Simulation summary

Within HSE06+D3(BJ), C10H10Br4N2Pt [C2/m] (on the lattice of C10H10Cl4N2Pt) is found to have an effective mass of electrons of 2.10 m₀. CeTeF [P6_3/mmc, No. 194] was studied in TM (remark: doubtful: it includes the strain energy of another functional's geometry), where its ΔE_f equals -2.66 eV per atom. Within DFT-LDA, ordered Cd0.75Zn0.25S0.75Se0.25 [P4/mmm, No. 123] is found to have a N(E) within ~0.2 eV of E_F of 0.223 states/eV per atom. Na2CoNiO4 [C2/m, No. 12] (sheared by +1.8% between the [100] and [010] axes) was studied in MACE-MPA-0 (machine-learned potential), where its strain energy per atom equals 0.556 meV/atom and its σ_shear equals 0.969 GPa.